DFT results

tetragonal Rh$_{2}$Ni$_{3}$ [I4/mmm] by r2SCAN => magnetic polarization J 0.86 T, spin polarization at the Fermi level -58 %
monoclinic WCrLaCaO$_{6}$ [Pc] by r2SCAN+U => magnetic polarization J 0.097 T
orthorhombic AlPt$_{3}$Fe$_{2}$ [Cmmm] by r2SCAN => magnetic polarization J 0.99 T, spin polarization at the Fermi level -49 %
tetragonal CuNi$_{9}$Cr$_{2}$ [P4/mmm] by r2SCAN => magnetic polarization J 0.29 T, spin polarization at the Fermi level -42 %
tetragonal SnAg$_{4}$La$_{5}$ [P4/mmm] by r2SCAN => magnetic polarization J 0.028 T, spin polarization at the Fermi level 15 %
cubic Fe$_{3}$Mo$_{3}$C [Fd$\bar{3}$m] by r2SCAN => magnetic polarization J 1.01 T, spin polarization at the Fermi level 15 %
tetragonal Ni$_{2}$CoScC [P4/mmm] by r2SCAN => magnetic polarization J 0.37 T, spin polarization at the Fermi level 33 %
triclinic CuTi$_{3}$Sn$_{2}$P$_{6}$O$_{24}$ [P1] by r2SCAN+U => magnetic polarization J 0.025 T